crystal, case, theory, remark, result
"CF2 on GaN(10-10) with NH2 on all top Ga sites and H on all top N sites, one per site", "molecular adsorbate, areal density 1.01 nm⁻²", r²SCAN+rVV10, "at best metastable, as a reacted form is lower in r2SCAN+rVV10", deformation energy of the surface 0.81 eV; deformation energy of the adsorbate 0.41 eV; interaction energy of the deformed adsorbate and surface -2.44 eV; nonlocal dispersion term of the adsorption energy -0.19 eV; zero-point energy change on adsorption 0.08 eV; highest harmonic wavenumber of the adsorbate 1109 cm-1
CH4 adsorbed on α-quartz SiO2(10-10) with 7.6 vicinal silanols per nm², "molecular adsorbate, areal density 0.76 nm⁻²", r²SCAN+rVV10, -, deformation energy of the surface 0.00 eV; deformation energy of the adsorbate 0.00 eV; interaction energy of the deformed adsorbate and surface -0.14 eV; nonlocal dispersion term of the adsorption energy -0.09 eV; zero-point energy change on adsorption 0.03 eV; highest harmonic wavenumber of the adsorbate 3150 cm-1
"HNMe2 adsorbed on fluorinated wurtzite ZnO(0001), with 5.6 bridging F per nm²", "molecular adsorbate, areal density 0.92 nm⁻²", r²SCAN+rVV10, the slab has an unscreened polarization field; a bond of the surface opens, deformation energy of the surface 0.82 eV; deformation energy of the adsorbate 0.04 eV; interaction energy of the deformed adsorbate and surface -2.54 eV; nonlocal dispersion term of the adsorption energy -0.29 eV
"OH adsorbed on Si(111), with one OH on each top Si atom", "molecular adsorbate, areal density 0.87 nm⁻²", r²SCAN+rVV10, an idealized termination; a bond of the surface opens, deformation energy of the surface 2.73 eV; deformation energy of the adsorbate 0.00 eV; interaction energy of the deformed adsorbate and surface -5.45 eV; nonlocal dispersion term of the adsorption energy -0.12 eV; zero-point energy change on adsorption 0.16 eV; highest harmonic wavenumber of the adsorbate 3446 cm-1
NH2 adsorbed on β-Si3N4(10-10) with 4.5 NH2 and 4.5 NH per nm², "coverage 0.76 per nm², intact", r²SCAN+rVV10, -, deformation energy of the surface 0.10 eV; deformation energy of the adsorbate 0.00 eV; interaction energy of the deformed adsorbate and surface -0.48 eV; nonlocal dispersion term of the adsorption energy -0.11 eV; zero-point energy change on adsorption 0.06 eV; highest harmonic wavenumber of the adsorbate 3412 cm-1
SiH2(NHtBu)2 adsorbed on bare β-Ga2O3(010), "coverage 0.49 per nm², intact", r²SCAN+rVV10, "the surface is metastable, as it has a lower form; at best metastable, as a reacted form is lower in r2SCAN+rVV10; a bond of the surface opens", deformation energy of the surface 2.86 eV; deformation energy of the adsorbate 4.45 eV; interaction energy of the deformed adsorbate and surface -10.81 eV; nonlocal dispersion term of the adsorption energy -0.75 eV
clean monoclinic HfO2(001) substrate after RuO4 adsorption, "molecular adsorbate, areal density 0.95 nm⁻²", r²SCAN+rVV10, "the surface is metastable, as it has a lower form; a bond of the surface opens", deformation energy of the surface 4.85 eV; deformation energy of the adsorbate 4.75 eV; interaction energy of the deformed adsorbate and surface -12.69 eV; nonlocal dispersion term of the adsorption energy -0.57 eV; zero-point energy change on adsorption 0.07 eV; highest harmonic wavenumber of the adsorbate 1045 cm-1